PBEsol gives In2Bi in Fd-3m a D(E) averaged from about 0.2 eV below to about 0.2 eV above EF of 0.623 states/eV per atom.
optB88-vdW gives Ti2NbCN2 in Imm2 a D(E) averaged from about 0.2 eV below to about 0.2 eV above EF of 0.388 states/eV per atom.
LDA gives ordered Ga2S1.5Te1.5 in C2/m a D(E) averaged from about 0.2 eV below to about 0.2 eV above EF of 0.280 states/eV per atom.
vdW-DF-C09 gives KBiRu2O6 in Imm2 (uniaxially strained by -4.5% along [001]) a D(E) averaged from about 0.2 eV below to about 0.2 eV above EF of 0.593 states/eV per atom, a spin polarization near the Fermi level of -11.65 % and a maximum local spin moment of 1.047 μB.
PBE predicts that GeNiSi in F-43m (-1% equibiaxial strain in (001)) has a D(E) averaged from about 0.2 eV below to about 0.2 eV above EF of 0.345 states/eV per atom, a ⟨vF⟩ of 7.430 10⁵ m/s, an E_strained − E_unstrained of 1.102 meV/atom and a mean in-plane stress (negative in compression) of -1.349 GPa.
WC predicts that InGa2N2As in I-4m2 has a D(E) averaged from about 0.2 eV below to about 0.2 eV above EF of 0.137 states/eV per atom.
TPSS predicts that Hf2Nb3C2N3 in R3m (under an applied pressure of 6 GPa) has a D(E) averaged from about 0.2 eV below to about 0.2 eV above EF of 0.306 states/eV per atom.
PBEsol predicts that Sr2RuSnO6 in I4/m (uniaxially strained by -0.8% along [001]) has a D(E) averaged from about 0.2 eV below to about 0.2 eV above EF of 0.483 states/eV per atom, a spin polarization near the Fermi level of -99.53 %, a maximum local spin moment of 1.376 μB, an E_strained − E_unstrained of 0.626 meV/atom and a tension-positive uniaxial stress of -2.011 GPa.
PBE predicts that Hf3N2 in R3m (-0.8% equibiaxial strain in (10-10)) has a D(E) averaged from about 0.2 eV below to about 0.2 eV above EF of 0.590 states/eV per atom, an E_strained − E_unstrained of 2.433 meV/atom and a mean in-plane stress (negative in compression) of -3.392 GPa.
TPSS gives L11 NiCu (uniaxially strained by -2.4% along [1-100]) (remark: doubtful) a D(E) averaged from about 0.2 eV below to about 0.2 eV above EF of 0.777 states/eV per atom.
rev-vdW-DF2 gives MnPb in P213 a D(E) averaged from about 0.2 eV below to about 0.2 eV above EF of 0.958 states/eV per atom, a spin polarization near the Fermi level of -47.35 % and a maximum local spin moment of 3.212 μB.
PBE predicts that ordered Ta0.5Nb0.5N in P-6m2 (+2% equibiaxial strain in (0001)) has a D(E) averaged from about 0.2 eV below to about 0.2 eV above EF of 0.213 states/eV per atom, a ⟨vF⟩ of 4.593 10⁵ m/s, an E_strained − E_unstrained of 18.42 meV/atom and a mean in-plane stress (negative in compression) of 13.59 GPa.